Computed values

formula; symmetry; functional; result
Sr2PtSi3; #191; r²SCAN; "hyperbolic bandwidth 0.00 eV; C* value in CIELAB colour space 6; L* 67; CIE a* -6; CIELAB b* 0.0; smallest eigenvalue of the plasma frequency tensor 2.54 eV"
face-centered cubic aluminium; -; r²SCAN; "hyperbolic bandwidth 0.00 eV; C* value in CIELAB colour space 1; L* 95.4; CIE a* -1; CIELAB b* -1; smallest eigenvalue of the plasma frequency tensor 12.37 eV"
CaRhBi2; Cmcm; r²SCAN; "hyperbolic bandwidth 0.00 eV; C* value in CIELAB colour space 8; L* 75; CIE a* 1; CIELAB b* 7; smallest eigenvalue of the plasma frequency tensor 2.33 eV"
ordered Hg0.75Cd0.25Te; #215; r2SCAN+rVV10; "hyperbolic bandwidth 0.00 eV; C* value in CIELAB colour space 9; L* 68; CIE a* 1; CIELAB b* 9; fraction of incident solar radiation absorbed by a flat surface 66 %"
PrNi2As2; #129; r²SCAN; "hyperbolic bandwidth 0.00 eV; C* value in CIELAB colour space 3; L* 76; CIE a* -2; CIELAB b* 2; smallest eigenvalue of the plasma frequency tensor 3.17 eV"
BiIn2Te3; #71; r2SCAN+rVV10; "hyperbolic bandwidth 0.00 eV; C* value in CIELAB colour space 5; L* 82; CIE a* 3; CIELAB b* -4; smallest eigenvalue of the plasma frequency tensor 3.99 eV"
Mg2ZrSn; Fm-3m; r²SCAN; "hyperbolic bandwidth 0.00 eV; C* value in CIELAB colour space 11; L* 83; CIE a* 4; CIELAB b* 10; smallest eigenvalue of the plasma frequency tensor 5.01 eV"
Sc5Re2C7; Cmmm; r²SCAN; "hyperbolic bandwidth 0.06 eV; C* value in CIELAB colour space 2; L* 71; CIE a* 2; CIELAB b* -1; smallest eigenvalue of the plasma frequency tensor 1.15 eV"
NiVTe2; #53; r2SCAN+rVV10; "hyperbolic bandwidth 0.00 eV; C* value in CIELAB colour space 3; L* 72; CIE a* -3; CIELAB b* 2; fraction of incident solar radiation absorbed by a flat surface 55 %"
YZr2Sn; #225; r²SCAN; "hyperbolic bandwidth 0.00 eV; C* value in CIELAB colour space 7; L* 75.8; CIE a* 3; CIELAB b* 6; smallest eigenvalue of the plasma frequency tensor 3.31 eV"
Ca3Pd2Ga2; #57; r²SCAN; "hyperbolic bandwidth 0.00 eV; C* value in CIELAB colour space 6; L* 84; CIE a* -2; CIELAB b* 6; smallest eigenvalue of the plasma frequency tensor 1.48 eV"
CaBi2; #63; r2SCAN+rVV10; "hyperbolic bandwidth 0.47 eV; C* value in CIELAB colour space 5; L* 80; CIE a* 5; CIELAB b* 1; smallest eigenvalue of the plasma frequency tensor 1.81 eV"
Sc5Sb4Se; Immm; r²SCAN; "hyperbolic bandwidth 0.00 eV; C* value in CIELAB colour space 1; L* 71; CIE a* -1; CIELAB b* 0.0; smallest eigenvalue of the plasma frequency tensor 2.78 eV"
CuAsTe; Pnma; r2SCAN+rVV10; "hyperbolic bandwidth 0.00 eV; C* value in CIELAB colour space 1; L* 69; CIE a* 1; CIELAB b* 0.0; smallest eigenvalue of the plasma frequency tensor 1.76 eV"
ZrTa2N4; C2/m; r²SCAN; "hyperbolic bandwidth 0.10 eV; C* value in CIELAB colour space 25; L* 68; CIE a* 4; CIELAB b* 25; smallest eigenvalue of the plasma frequency tensor 3.91 eV"
YPd5Hg2; #139; r²SCAN; "hyperbolic bandwidth 0.00 eV; C* value in CIELAB colour space 1; L* 77; CIE a* 0.00; CIELAB b* -1; smallest eigenvalue of the plasma frequency tensor 3.38 eV"